TASK gives near-interface W_Zn in an a-Al₂O₃/a-InGaZn₄O₇ stack (within non-crystalline Al₂O₃, 0.0 Å from interface no. 1) (remark: one site in one model; one charge is only metastable; the same calculation in HSE06 missed its lab check) a (+2/+1) charge transition level above the VBM of amorphous InGaZn₄O₇ of 2.64 eV and a (+1/0) charge transition level above the VBM of amorphous InGaZn₄O₇ of 2.64 eV. HSE06 predicts that extra O atom at an interstitial site near the amorphous HfO₂/amorphous InGaZn₄O₇ interface (0.1 Å deep into amorphous InGaZn₄O₇ (interface 2), Q = +2 bonded to 2 O, Q = -2 bonded to 1 Ga + 1 Hf + 1 Zn) (remark: one site in one model; a metastable level; the glass itself may hold the carrier; not converged with the cell's size; this method missed its lab check) has a (+1/-2) charge transition level above the VBM of amorphous InGaZn₄O₇ of 1.75 eV.